Simulation summary

Ti4SiC2 (No. 63); r2SCAN meta-GGA; bulk modulus B0: 189 GPa